Computed values

Compound, Space group, System, Method, Remark, Result
disilicon carbide, I4̄m2, "substitutional Bi impurity at the Si site (next to 4 C), substituted fraction x = 1/20", PET-OMat-S (machine-learned potential), -, substitution energy 3.91 eV
rhombohedral BaBiO3, R-3, "Hf substituting for Ba, 1 in 8", r2SCAN+SOC, -, substitution energy -1.56 eV
BeSrAsH, P4/nmm, "neutral H self-interstitial, 32-atom supercell, referenced to the pure elements", r²SCAN, -, energy of formation 1.81 eV
La2Pd5P2, P4/mmm, "neutral P interstitial, 36-atom cell", r²SCAN, -, density of states N(E) averaged over approximately E_F ± 0.4 eV 0.299 states/eV per atom
PdFeNb₂, P4/mmm, -, GGA-PBEsol, -, K_0 218 GPa
Hf4ZrS5Se5, Cm, "sheet, 2 layers", rVV10, -, calculated bandgap 0.72 eV
delafossite copper aluminum oxide, R3̄m, "substitutional Ag impurity at the Al site, substituted fraction x = 1/16", vdW-DF2, doubtful: it includes the strain energy of another functional's geometry, substitution energy 8.95 eV
Ca2ZnNSb, P4/mmm, -, r²SCAN, -, density of states N(E) averaged over approximately E_F ± 0.4 eV 0.104 states/eV per atom
antiperovskite rubidium auride oxide, -, "substitutional Se impurity at the O site, substituted fraction x = 1/7", r²SCAN, -, substitution energy 0.29 eV
AgRbO₂, C2/c, "(100) surface plane, 6.5 Å thick layer", HSE, -, calculated bandgap 2.89 eV
Co₂IrMo, P4/mmm, "neutral Ir on the Mo site, supercell of 32 atoms", r²SCAN, -, mean outward relaxation of the nearest neighbours around the defect 0.002 angstrom; maximum change in position of a host atom 0.011 angstrom
Al₃PdSc₃Si₂, P6̄2m, -, HSE, -, density of states N(E) averaged over approximately E_F ± 0.2 eV 0.311 states/eV per atom